* amorphous In-Ga-Zn-O (In:Ga:Zn = 1:1:2), O atom (bonded to 1 Ga and 2 Zn; 3.43 Å from the defect) at an O vacancy with one H 4.3 Å away (charge -1; as H on metal; the missing O was bonded to 2 In and 2 Zn; the metals nearest to the vacant site are In at 1.7 Å, Zn at 1.9 Å, Zn at 2.0 Å, Zn at 2.6 Å and Zn at 3.3 Å): r2SCAN (remark: not checked against measurements; a learned potential made the glass; it may ionize in a larger cell; metals trap two of the electrons, and in HSE06 such forms are almost never as stable as charge +1; includes a lasting rearrangement of the glass; without the cell's charged background, about 0.2 eV higher per unit of positive charge; with the core hole its sign may differ) initial-state O 1s core-level binding energy shift relative to the O average in the defect-free film -0.73 eV, initial-state chemical shift of the O 1s XPS binding energy from the same atom's defect-free value -0.33 eV
* indium gallium oxide (amorphous, 1 In per 5 Ga), O atom (bonded to 3 Ga; 3.31 Å from the defect) at interstitial H (charge +1; as a hydroxyl; nearest metals Ga at 2.3 Å, Ga at 2.6 Å, Ga at 2.8 Å, Ga at 2.8 Å and Ga at 2.8 Å): r2SCAN (remark: not checked against measurements; a learned potential made the glass; without the cell's charged background, about 0.2 eV higher per unit of positive charge; with the core hole its sign may differ) initial-state O 1s core-level binding energy shift relative to the O average in the defect-free film 0.71 eV, initial-state chemical shift of the O 1s XPS binding energy from the same atom's defect-free value 0.11 eV